| Crystal | Symmetry | System | Theory | Remark | Result |
|---|---|---|---|---|---|
| bare cubic TaN(100) | - | recoil ejection of N from the surface, cell 0.77 nm², 0 K, highest N in the slab (5 N-Ta bonds to the surface) recoiling with 10.02 eV at 25° from the outward normal, azimuth random and open, single trajectory | r²SCAN molecular dynamics | - | rise of the N (at 5.43 fs) 0.57 Å; rise of the N (at 10.38 fs) 1.05 Å; rise of the N (at 15.91 fs) 1.52 Å; rise of the N (at 23.6 fs) 2.01 Å; rise of the N (at 35.5 fs) 2.54 Å; rise of the N (at 50.67 fs) 3.00 Å |
| ZrSiO4 in non-crystalline form | - | one triplet O2 molecule, at one cell's bottleneck, in a ring of 3 Zr, 2 Si and 5 O atoms, centred 1.95 Å from the nearest atom of the undisturbed glass, closest contact O to O 2.35 Å, at the transition state | r²SCAN+rVV10 | a learned potential made the glass; bonds of the glass change; the search can miss sites where the gas takes an electron or reacts | Bader charge of the molecule -0.13 e; share of the free molecule's spin that stays on it 0.93; bond length in the molecule 1.233 Å; largest displacement of an atom of the glass 0.47 Å; strain energy of the glass 0.72 eV |
| N2 adsorbed on Ru(0001) precovered with 3.1 Me-amd per nm² | - | 1.59 nm² cell, Me-amd: N,N'-dimethylacetamidinate | r²SCAN+rVV10//rev-vdW-DF2 | the same calculation in rev-vdW-DF2 missed its lab check on clean surfaces; the clean surface's cell may differ in width | change in adsorption energy from the clean surface (positive if weaker) -0.09 eV |
| perovskite-type SrZrO3 in which hafnium replaces 4 of the zirconium atoms in 8 formula units | - | one SQS supercell relaxed to zero stress, P-1 symmetry, a_pc ≤ b_pc ≤ c_pc, monodomain, fixed-strain response at T = 0 K | DFT (PBEsol) | the same calculation in r2SCAN+rVV10 missed its lab check | lowest principal static permittivity 31.2; middle principal static permittivity 34.8; highest principal static permittivity 35.2 |
| undercoordinated Si atom (two bonds to O, one to Si, one dangling) near the boundary between SiO2 and the (110) surface of Si0.75Ge0.25 strained to a Si substrate | - | 1.4 Å into the amorphous SiO2 from interface 1, total charge 0, reaction: Si-H + HCl → Si-Cl + H2 | HSE06 hybrid DFT | one path at one site in one model; not checked against measurements | energy of the initial state relative to the neutral passivated site alone and HCl in the gas 0.54 eV; energy of the transition state relative to the neutral passivated site alone and HCl in the gas 1.87 eV; reaction energy from separated reactants to separated products -0.22 eV |
| shorted FeCAP made of (111)-oriented Pca21 ZrO2 and Ru(0001) electrodes | - | 6 cation planes thick, hcp Ru strained to fit the film, abrupt single-domain model, polarization counted from cubic fluorite, with 1/2 O removed and 1/2 N added for each outermost cation at its top interface, polarized toward the top interface | TASK on r²SCAN+rVV10 geometries | the same calculation in HSE06 missed its lab check | electron barrier (interface that the polarization points away from) 1.92 eV; electron barrier (interface that the polarization points toward) 1.73 eV; hole barrier (interface that the polarization points away from) 3.17 eV; hole barrier (interface that the polarization points toward) 3.35 eV |
| baddeleyite (ZrO2) | - | N-for-O substitution adjacent to a N-for-O substitution, charge +3, spin 1/2, on the O site with 3 Zr at a mean 2.09 Å and the O site with 3 Zr at a mean 2.09 Å, about C1 symmetry, nucleus: O with 4 Zr at 2.10 to 2.39 Å, 2.72 Å from the atom with the most spin | DD-PBE0 on HSE06 geometries | - | isotropic ¹⁷O hyperfine coupling a -3.52 MHz; axial ¹⁷O hyperfine coupling b (A∥ = a + 2b) -1.45 MHz; quadrupole coupling eQVzz/h of ¹⁷O 0.65 MHz; net spin on the atom (in its Voronoi cell) 0.009 electrons |
| interstitial boron near the interface between Si4O5N2 and Si(001) | - | 0.5 Å into the amorphous Si4O5N2 from interface 2, bonded to 1 O + 2 Si at charge +1, bonded to 1 N + 1 O + 1 Si at charge -1 | HSE06 hybrid DFT | one site in one model | net spin moment (charge state -1) 0.00 μB; length of the B atom's shortest bond, to O (charge state -1) 1.335 Å; intrinsic atomic orbital (IAO) charge of the B atom (charge state -1) 0.12 e |
| gas-phase formation of BBrCl2 and HCl from BCl3 and HBr by protonolysis | - | - | PW6B95-D3(BJ)//ωB97X-D3(BJ) | - | reaction enthalpy at 298 K 11.7 kJ/mol |
| clean InP(111)A-(2×2) surface | - | reaction H2S(g) → SH* + H* (dissociative adsorption; SH goes to the In atom and H to the P atom) at two bonded surface atoms (bare In and bare P), A = 1.80 nm² per surface cell | transition-state theory on RPBE//r²SCAN+rVV10 | r2SCAN+rVV10 missed its lab check on barriers | log10 of the rate of crossing the barrier in s⁻¹ (from the gas at 1 Torr, per free site, 400 °C) -0.6; log10 of the rate of crossing the barrier in s⁻¹ (from the gas at 1 Torr, per free site, 550 °C) 0.1; log10 of the rate of crossing the barrier in s⁻¹ (from the gas at 1 Torr, per free site, 700 °C) 0.5 |
| Si substituting for Ni at the metastable form of the coincidence interface of NiAl(110) with N-terminated wurtzite AlN(000-1) | - | one solute atom per 0.93 nm², matched at 8:11 surface cells, rotated by 12.4°, AlN strained by 3.7% and -2.7% | r2SCAN meta-GGA | not checked against measurements; an idealized interface, with no sites tried inside the AlN; the clean interface may be only metastable | segregation energy from a substitutional site in bulk NiAl (negative if bound) (most stable site) -2.69 eV |
| SiH2 adsorbed on Cl-precovered (4.4 nm⁻²) Si-terminated Mo3Si(110) | - | in-plane cell area 1.35 nm² | optB88-vdW//rev-vdW-DF2 | the same calculation in rev-vdW-DF2 missed its lab check on clean surfaces | formation energy (against SiH4(g) and H2(g)) -1.09 eV; change in adsorption energy from the clean surface (positive if weaker) -0.23 eV |
| SiC | P6_3mc | decohesion between adjacent (0001) planes, 6H polytype, cleaved between atomic layers 1.89 Å apart, giving one Si-terminated and one C-terminated surface | r2SCAN meta-GGA | not checked against measurements; may depend on the slab's thickness | relaxed work of separation (both faces together, in the 1×1 cell) 6.97 J/m²; rigid work of separation (both faces together, unrelaxed) 7.48 J/m²; rigid work of separation per broken bond 3.83 eV |
| diamond cubic Si | Fd-3m | Cr in an interstitial position adjacent to C at a substitutional site, net magnetization 5 μB (q = +1), 4 μB (q = 0), metastable geometry for q = 0 | HISS | the pair isn't bound at some charges; a lower electronic state isn't ruled out; this method missed its lab check | transition level above valence band (+1/0) 1.40 eV; transition level below conduction band (+1/0) 0.03 eV |
| a-In–Ga–Zn–O with cation ratio In:Ga:Zn = 1:2:1 | - | O atom (bonded to 1 In and 2 Ga at 1.82 to 2.20 Å), melt-quench model no. 6, without defects | r2SCAN meta-GGA | such values missed their lab check; a learned potential made the glass | quadrupole coupling C_Q of ¹⁷O 4.08 MHz; field-gradient asymmetry η 0.60 |
| gaseous SeCl(NEtMe) | - | name: chloro(ethylmethylamido)selenium | G0W0@ωB97X-D3(BJ)//ωB97X-D3(BJ) | not checked against measurements | binding energy of occupied level 15 (counted from the highest, with levels of like energy grouped) 21.5 eV; binding energy of occupied level 16 (counted from the highest, with levels of like energy grouped) 22.5 eV; binding energy of occupied level 17 (counted from the highest, with levels of like energy grouped) 24.5 eV; binding energy of occupied level 18 (counted from the highest, with levels of like energy grouped) 25.1 eV; binding energy of occupied level 19 (counted from the highest, with levels of like energy grouped) 28.8 eV |
| the reaction Ni(acac)* → Ni* + acac* on Al-terminated Ni2Al3(10-11) | - | acac: acetylacetonate | harmonic transition-state theory on optB88-vdW//rev-vdW-DF2 | the same calculation in rev-vdW-DF2 missed its lab check on barriers; the barrier may be too low, as DFT didn't follow the whole path; the barrier may be far too high, as the path may not begin at the reactant's lowest pose; an earlier saddle may be higher | log10 of the forward rate constant in s⁻¹ (200 °C) 3.9; log10 of the forward rate constant in s⁻¹ (300 °C) 5.6; log10 of the forward rate constant in s⁻¹ (400 °C) 6.8; log10 of the backward rate constant in s⁻¹ (300 °C, per site at unit coverages) 5.2 |
| reaction SiH3N(CH3)2* → N(CH3)2* + SiH3* on Si-terminated tetragonal MoSi2(112) precovered with 1.8 C6H6 per nm² | - | in-plane cell area 1.65 nm² | r²SCAN+rVV10//rev-vdW-DF2 | the same calculation in rev-vdW-DF2 missed its lab check on clean surfaces' barriers; an adsorbed state may be short-lived; the barrier may be too high, as the path starts above the reactants' lowest state; the surface itself rearranges | activation barrier from the adsorbed reactant 1.14 eV |
| InGaZnO4 (amorphous, surface OH: 6.9 nm⁻²) | - | band of the symmetric C-H stretch of CH2 bonded to C and N (2 modes per cell) at the reacting site before the step O-H* + O-SiH2(NEt2)* → (O)2SiH2* + HNEt2 (earlier: SiH2(NEt2)2 binds at O-H and loses NEt2 as HNEt2), in-plane cell area of 1.2 nm² | r²SCAN+rVV10 | such values missed their lab check in r2SCAN+rVV10; one small patch, and a learned potential made the glass | harmonic wavenumber of the band's lowest mode 2984 cm-1; harmonic wavenumber of the band's highest mode 3004 cm-1; harmonic wavenumber (as seen by a field normal to the surface) 2984 cm-1; harmonic wavenumber (as seen by a field parallel to the surface) 2993 cm-1 |
| Zn2SiO4 in non-crystalline form | - | reaction Zn-O + H2 → Zn-H + H-O of one molecule with one Zn-O bond, at a representative 2.07 Å Zn–O bond, with the attacked Zn coordinated by 5 O, and the leaving O by 1 Si and 3 Zn at 96°, 117° and 121° to that bond | r²SCAN+rVV10 | a learned potential made the glass; reducing the cations instead may be far more favourable; a higher saddle may lie on the way | zero-point correction to the transition-state energy (relative to the free gas and the empty glass) 0.20 eV |
| rock salt Al0.67Sc0.33N with Zn on 8.33% of the cation sites and Ti on 8.33% of the cation sites | - | stress-free, one quasi-random Al24Sc16Ti4Zn4N48 cell | DFT-LDA | not checked against measurements | lattice constant a 4.209 Å |
| a-In–Ga–Zn–O with cation ratio In:Ga:Zn = 4:1:1 | - | In atom (bonded to 5 O; 3.90 Å from the defect) at an O vacancy with one H 2.9 Å away (charge -1; as H on metal; the missing O was bonded to 3 In and 1 Zn; the metals nearest to the vacant site are In at 1.9 Å, In at 2.1 Å, Zn at 2.2 Å, In at 2.2 Å and In at 3.6 Å) | r2SCAN meta-GGA | such values missed their lab check, which had only other elements; a learned potential made the glass; it may ionize in a larger cell; metals trap two of the electrons, and in HSE06 such forms are almost never as stable as charge +1 | quadrupole coupling C_Q of ¹¹⁵In -219 MHz; field-gradient asymmetry η 0.62 |
| V_O near the SiO2/GaN interface on the polar faces of GaN | - | 3.0 Å into the amorphous SiO2 from interface 1, the Ga face, (0001), of GaN against SiO2, total charge 0, reaction: among the atoms of Si-Si + a free H atom, a step that breaks Ga-O and forms Si-H | LC-ωPBE | one path at one site in one model; a more direct path may be much lower; a doubtful saddle; no saddle lies above both ends; not checked against measurements | energy of the transition state relative to the neutral site alone and a free H atom -0.94 eV |
| alpha-Al2O3 | - | diffusion of O-site S via O vacancies, path: the lowest for long-range travel within one plane, charge 0 | DD-r²SCAN | a rival form or path lies close; not checked against measurements | migration volume (positive if pressure raises the barrier) 4.6 Å³; slope of the migration barrier with tensile biaxial strain in the (001) plane -147 meV/%; slope of the migration barrier with tensile strain under uniaxial stress along [100] (minimum over orientations) -84 meV/%; slope of the migration barrier with tensile strain under uniaxial stress along [100] (maximum over orientations) -33 meV/% |
| amorphous In-Zn-O with In:Zn = 2:1 | - | In atom (bonded to 5 O; 3.55 Å from the defect) at an O vacancy holding one H (charge -1; as H on metal; the missing O was bonded to 3 In; nearest metals In at 1.8 Å, In at 2.1 Å, In at 2.7 Å, In at 3.5 Å and In at 3.6 Å) | r2SCAN meta-GGA | such values missed their lab check, which had only other elements; a learned potential made the glass; it may ionize in a larger cell; metals trap two of the electrons, and in HSE06 such forms are almost never as stable as charge +1 | quadrupole coupling C_Q of ¹¹⁵In -163 MHz; field-gradient asymmetry η 0.35 |
| homogeneous gas reaction in which Mo(C2H5)Cl3 and Zn(C2H5)2 swap ligands to yield Mo(C2H5)2Cl2 and Zn(C2H5)Cl | - | - | ωB97M-V//ωB97X-D3(BJ) | not checked against measurements | reaction enthalpy at 298 K -45.8 kJ/mol; Gibbs energy of reaction at 100 °C and 1 bar -34.6 kJ/mol; Gibbs energy of reaction at 200 °C and 1 bar -32.6 kJ/mol; Gibbs energy of reaction at 300 °C and 1 bar -30.8 kJ/mol; Gibbs energy of reaction at 400 °C and 1 bar -29.1 kJ/mol |
| reaction Al(CH3)* → Al* + CH3* on Al-terminated Al3Ti(110) precovered with 5.7 Al(CH3) per nm² | - | in-plane cell area 1.4 nm² | harmonic transition-state theory on rev-vdW-DF2 | this method missed its lab check on clean surfaces' barriers; the layer has a lower arrangement that the search missed; the barrier may be too high, as the path starts above the reactants' lowest state; the saddle has no imaginary mode on a rigid slab; the search may have missed a lower arrangement of the layer | log10 of the forward rate constant in s⁻¹ (200 °C) 5.1; log10 of the forward rate constant in s⁻¹ (300 °C) 6.3; log10 of the forward rate constant in s⁻¹ (400 °C) 7.2 |
| atomic O adsorbed on Ir(211) precovered with 9.1 CO per nm² | - | 1.09 nm² cell | RPBE//rev-vdW-DF2 | the same calculation in rev-vdW-DF2 missed its lab check on clean surfaces | formation energy (against H2O(g) and H2(g)) 1.72 eV; change in adsorption energy from the clean surface (positive if weaker) 1.64 eV |
| bare Ni(111) substrate | - | ordered monolayer of the phosphonic acid C8H19O3P (R-PO(OH)2 → RPO3H* + ½ H2, R = octyl), areal density 4.81 nm⁻², 1-molecule supercell | BEEF-vdW on rev-vdW-DF2 geometries | not checked against measurements; uncertain by about 0.2 μB | change in the ferromagnetic slab's spin moment on coating 0.2 μB per molecule |
| initial complex of Pt(CH3)Cl(CO)2 with Al(CH3)3 on the gas-phase ligand-exchange pathway to Pt(CH3)2(CO)2 + Al(CH3)2Cl | - | calculated as a singlet | PBE0-D3(BJ)//ωB97X-D3(BJ) | not checked against measurements | enthalpy at 298 K relative to the separated reactants -51.7 kJ/mol |
| C | Fd-3m | O at a substitutional site adjacent to Be at a substitutional site, total magnetic moment 1 μB for q = -1 and 0 μB for q = -2 | HISS | - | mass-weighted displacement ΔQ between the charge states (-1/-2) 0.65 amu^½ Å; largest displacement of an atom between the charge states (-1/-2) 0.15 Å |
| zinc-blende ZnS(110), with one H2S for each top Zn, a third of them split into SH and H | - | band of the S-H stretch of SH bonded to Zn (mixed with the free S-H stretch of hydrogen-bonded SH2 bonded to Zn; one mode per cell), 1.2 nm² cell | r²SCAN+rVV10 | - | harmonic wavenumber 2644 cm-1; harmonic wavenumber with D in place of H 1898 cm-1 |